r2SCAN gives FeCdGe2As4 [I-4] a magnetic moment per atom of 0.5 Bohr magnetons per atom.

HSEsol gives Cr2Cu2SbS6 [C2/m] (magnetic ordering: UUD) a magnetic moment per atom of 0.1 Bohr magnetons per atom.

M08-SO gives cobalt chloride [Fm-3m] (remark: not the ground state) a magnetic moment per atom of 1.0 Bohr magnetons per atom.

r2SCAN predicts that LuFeNSe [P4/mmm] (remark: not the ground state) has a magnetic moment per atom of 0.9 Bohr magnetons per atom.

HSE06 gives the iron manganese nickel germanide Fe2MnNiGe8 [Immm] a magnetic moment per atom of 0.2 Bohr magnetons per atom.

r2SCAN predicts that the cesium scandium manganese chloride CsScMnCl6 [P312] has a magnetic moment per atom of 0.6 Bohr magnetons per atom.

LDA predicts that L12 PuPd3 [Pm-3m] (remark: not the ground state) has a magnetic moment per atom of 0.0 Bohr magnetons per atom.

r2SCAN gives Cu2CrGeSe4 [I-42m] (+1.5% equibiaxial strain in (001)) a magnetic moment per atom of 0.5 Bohr magnetons per atom.

HSE06 predicts that Pu3Si2 [P4/mbm] has a magnetic moment per atom of 3.5 Bohr magnetons per atom.

TPSS predicts that Co2NiAg3 [P3m1] has a magnetic moment per atom of 0.7 Bohr magnetons per atom.

rMS-RPBEl predicts that the titanium iron nitride TiFeN [P4/nmm] has a magnetic moment per atom of 0.8 Bohr magnetons per atom.

LDA predicts that manganese aluminum [P4/mmm] (120° spin spiral) has a magnetic moment per atom of 0.0 Bohr magnetons per atom.